| Formula | Symmetry | Theory | Result |
|---|---|---|---|
| skutterudite Ge$_{3}$Ir$_{2}$Se$_{3}$ | - | r2SCAN | C$_{15}$ 0.5 GPa |
| Ga$_{6}$Cu$_{6}$Ca | Immm | r2SCAN | C$_{11}$ 176 GPa; C$_{12}$ 68.5 GPa; C$_{13}$ 73.6 GPa; C$_{22}$ 224 GPa; C$_{23}$ 51.3 GPa; C$_{33}$ 203 GPa |
| Nb$_{5}$Ta$_{6}$ | C2/m | r2SCAN | C$_{46}$ -3.9 GPa |
| ScIr2SiB | I4mm | r2SCAN | C$_{11}$ 393 GPa; C$_{12}$ 181 GPa; C$_{13}$ 127 GPa; C$_{33}$ 340 GPa; C$_{44}$ 102 GPa; C$_{66}$ 189 GPa |
| Fe$_{13}$Si$_{2}$ | P-1 | r2SCAN | C$_{44}$ 71.8 GPa; C$_{55}$ 85.1 GPa; C$_{66}$ 95.4 GPa; C$_{14}$ -0.7 GPa; C$_{15}$ -49.5 GPa; C$_{16}$ 15.9 GPa |
| C$_{5}$H$_{10}$Cl$_{3}$MoO$_{2}$ | P-1 | r²SCAN+rVV10 | C$_{11}$ 18.6 GPa; C$_{12}$ 5.4 GPa; C$_{13}$ 6.3 GPa; C$_{22}$ 25.7 GPa; C$_{23}$ 10.7 GPa; C$_{33}$ 17.4 GPa |
| MnAsSe | P2$_{1}$/c | r2SCAN | C$_{44}$ 42.0 GPa; C$_{55}$ 24.6 GPa; C$_{66}$ 23.0 GPa; C$_{15}$ 1.2 GPa; C$_{25}$ -1.6 GPa; C$_{35}$ 2.1 GPa |
| MoNbTi$_{2}$ | Cmcm | r2SCAN | C$_{11}$ 212 GPa; C$_{12}$ 121 GPa; C$_{13}$ 105 GPa; C$_{22}$ 223 GPa; C$_{23}$ 132 GPa; C$_{33}$ 242 GPa |
| Ag$_{9}$Ge$_{2}$O$_{8}$I | C2/m | r2SCAN | C$_{44}$ 13.9 GPa; C$_{55}$ 10.3 GPa; C$_{66}$ 10.5 GPa; C$_{15}$ -0.6 GPa; C$_{25}$ 1.1 GPa; C$_{35}$ -1.8 GPa |
| Mo$_{4}$Cu$_{3}$O$_{12}$ | R-3 | r²SCAN+U | C$_{15}$ -10.4 GPa |
| BiLa$_{4}$SbSe$_{2}$ | P2/m | r²SCAN+rVV10 | C$_{46}$ 22.7 GPa |
| perovskite strontium hafnium sulfide | - | r2SCAN | C$_{11}$ 73.1 GPa; C$_{12}$ 36.5 GPa; C$_{13}$ 44.9 GPa; C$_{22}$ 139 GPa; C$_{23}$ 30.5 GPa; C$_{33}$ 103 GPa |
| Pt2Ag2Au5 | P-1 | r2SCAN | C$_{11}$ 226 GPa; C$_{12}$ 138 GPa; C$_{13}$ 130 GPa; C$_{22}$ 225 GPa; C$_{23}$ 133 GPa; C$_{33}$ 224 GPa |
| TaO$_{2}$ (tantalum dioxide) | P2$_{1}$/c | r2SCAN | C$_{44}$ 118 GPa; C$_{55}$ 96.9 GPa; C$_{66}$ 99.0 GPa; C$_{15}$ 38.1 GPa; C$_{25}$ 0.7 GPa; C$_{35}$ 26.7 GPa |
| V$_{2}$Sc$_{2}$MgO$_{8}$ | C2 | r²SCAN+U | C$_{44}$ 34.4 GPa; C$_{55}$ 70.9 GPa; C$_{66}$ 45.2 GPa; C$_{15}$ -3.4 GPa; C$_{25}$ -0.8 GPa; C$_{35}$ -0.9 GPa |
| AlY$_{3}$Te$_{6}$ | Cmc2$_{1}$ | r²SCAN+rVV10 | C$_{44}$ 15.2 GPa; C$_{55}$ 19.9 GPa; C$_{66}$ 18.9 GPa |
| BiSc$_{4}$Sb$_{2}$As | P2/m | r2SCAN | C$_{46}$ 16.8 GPa |
| C$_{20}$H$_{20}$I$_{3}$N$_{4}$O$_{2}$Re | P-1 | r²SCAN+rVV10 | C$_{44}$ 6.3 GPa; C$_{55}$ 3.1 GPa; C$_{66}$ 6.2 GPa; C$_{14}$ 4.2 GPa; C$_{15}$ 0.6 GPa; C$_{16}$ 2.9 GPa |
| Pt$_{5}$Rh$_{5}$Co$_{2}$ | C2/m | r2SCAN | C$_{46}$ 1.3 GPa |
| Ni$_{2}$SbO$_{3}$ | P-1 | r²SCAN+U | C$_{45}$ -3.3 GPa; C$_{46}$ -10.5 GPa; C$_{56}$ -8.0 GPa |
| Ta3W | Cm | r2SCAN | C$_{11}$ 317 GPa; C$_{12}$ 183 GPa; C$_{13}$ 177 GPa; C$_{22}$ 315 GPa; C$_{23}$ 183 GPa; C$_{33}$ 321 GPa |
| Ge$_{3}$SeS$_{2}$ | P2$_{1}$/m | r²SCAN+rVV10 | C$_{46}$ 0.4 GPa |
| PdCoF$_{6}$ | R-3 | r²SCAN+U | C$_{15}$ -2.2 GPa |
| Rb2YBiS4 | P2/m | r²SCAN+rVV10 | C$_{11}$ 90.1 GPa; C$_{12}$ 24.8 GPa; C$_{13}$ 29.2 GPa; C$_{22}$ 87.8 GPa; C$_{23}$ 28.4 GPa; C$_{33}$ 77.3 GPa |